Calculated properties

Q: What does LDA give for a nanosheet of Mo2SSe3 (remark: doubtful)?
A: The ionization energy is 5.91 eV.

Q: What does PBE give for a nanosheet of bismuth telluride?
A: The ionization energy is 5.43 eV.

Q: What does PBE+D3(BJ) give for a nanosheet of BiSb5Te9 (+2% uniaxial strain along a shortest lattice vector)?
A: The ionization energy is 5.11 eV.

Q: What does LDA give for a sheet of Mo2Te3S (remark: doubtful)?
A: The ionization energy is 4.92 eV.

Task: estimate the PBE result for a nanosheet of WSSe (+2% biaxial strain in its plane) (remark: doubtful).
Answer: ionization energy 5.71 eV

Task: estimate the HSE03 result for a sheet of CuAlI4.
Answer: ionization energy 5.59 eV

Q: What does PBEsol give for a nanosheet of Y2OSe2?
A: The ionization energy is 4.73 eV.

Q: What does HSE06@PBE give for a nanosheet of W2SeTe3 (+0.75% uniaxial strain in its plane, at right angles to a shortest lattice vector) (remark: doubtful)?
A: The ionization energy is 4.78 eV.